## Ti3Ge(310) (space group I-4)
r²SCAN+rVV10 results
surface energy: 2.14 J/m2

## Hf2ZrGe2(221) (space group P4/mbm)
DFT-r2SCAN results
surface energy: 1.87 J/m2

## Ba2NpNbO6(010) (space group C2/m)
DFT-r2SCAN results
surface energy: 0.97 J/m2

## Ho3CrO6(21-34) (space group R-3)
r²SCAN+U results
surface energy: 1.46 J/m2

## Pt7Ga(111) (space group Fm-3m)
DFT-r2SCAN results
surface energy: 1.58 J/m2

## CuPdTe4(100) (space group P2/m)
DFT-r2SCAN results
surface energy: 0.24 J/m2

## Sb16Se21S3(1-12) (space group P-1)
r²SCAN+rVV10 results
surface energy: 0.28 J/m2

## Sr8Pd23PtO32(001) (space group I-4m2)
DFT-r2SCAN results
surface energy: 1.95 J/m2